DFT results

Task: estimate the r²SCAN result for antiperovskite Fe$_{3}$SnC [Pm$\bar{3}$m].
Answer: net magnetic moment μ 0.00 μ_B/atom